First-principles data

1. interstitial H in amorphous Ga-Zn oxide (Ga:Zn = 5:1), 174-atom sample no. 3: HSE06 (relaxed in HSE06) (remark: a learned potential made the glass; the activation energy is too high, to judge by measurements) migration energy for long-range transport measured from the global-minimum site, charge state +1 1.51 eV
2. interstitial H in amorphous In-Ga-Zn oxide (In:Ga:Zn = 1:2:1), 171-atom sample no. 7: r²SCAN (remark: a learned potential made the glass; the activation energy is too high, to judge by measurements) migration energy for long-range transport measured from the global-minimum site, charge state +1 1.26 eV
3. H interstitial in amorphous Ga-Zn-O (Ga:Zn = 1:2), average over samples: r²SCAN (remark: a learned potential made the glass; the activation energy is too high, to judge by measurements) migration energy for long-range transport measured from the global-minimum site, charge state +1 1.38 eV
4. interstitial H in amorphous In-Ga oxide (In:Ga = 3:1), 180-atom sample no. 8: r²SCAN (remark: a learned potential made the glass; the activation energy is too high, to judge by measurements) migration energy for long-range transport measured from the global-minimum site, charge state +1 1.46 eV
5. interstitial hydrogen in amorphous indium gallium zinc oxide (In:Ga:Zn = 2:2:1), N = 168 atoms, sample 4: r²SCAN (remark: a learned potential made the glass; the activation energy is too high, to judge by measurements) migration energy for long-range transport measured from the global-minimum site, charge state +1 1.33 eV
6. interstitial H in amorphous In-Ga-Zn oxide (In:Ga:Zn = 10:1:1), 177-atom sample no. 6: HSE06 (relaxed in HSE06) (remark: a learned potential made the glass; the activation energy is too high, to judge by measurements) migration energy for long-range transport measured from the global-minimum site, charge state +1 1.41 eV
7. interstitial H in amorphous Ga-Zn oxide (Ga:Zn = 2:1), 168-atom sample no. 3: DD-PBE0 (remark: a learned potential made the glass; the activation energy is too high, to judge by measurements) migration energy for long-range transport measured from the global-minimum site, charge state +1 1.50 eV
8. oxygen vacancy (V_O) in amorphous indium gallium zinc oxide with In:Ga:Zn = 3:2:1, N = 174 atoms, sample 3: HISS (remark: a learned potential made the glass; not checked against measurements; corrected for the glass's own relaxation) migration energy for long-range transport measured from the global-minimum site, charge state +2 1.42 eV
9. oxygen vacancy (V_O) in amorphous indium gallium zinc oxide with In:Ga:Zn = 2:1:3, N = 162 atoms, sample 2: HSE06 (remark: a learned potential made the glass; not checked against measurements; corrected for the glass's own relaxation) migration energy for long-range transport measured from the global-minimum site, charge state +2 0.94 eV
10. an O vacancy in amorphous In-Ga-Zn oxide (In:Ga:Zn = 5:1:3), 168-atom sample no. 1: HISS (remark: a learned potential made the glass; not checked against measurements; a lower path may be missing) migration energy for long-range transport measured from the global-minimum site, charge state +2 1.38 eV
11. interstitial hydrogen in amorphous indium gallium zinc oxide (In:Ga:Zn = 3:1:1), N = 168 atoms, sample 5: DD-PBE0 (remark: a learned potential made the glass; the activation energy is too high, to judge by measurements; the highest saddle's energy is only estimated) migration energy for long-range transport measured from the global-minimum site, charge state +1 1.35 eV
12. V_O defect in amorphous In-Ga oxide, In/Ga = 1/2, N = 180 atoms, sample 2: DD-PBE0 (remark: a learned potential made the glass; not checked against measurements; corrected for the glass's own relaxation) migration energy for long-range transport measured from the global-minimum site, charge state +2 1.61 eV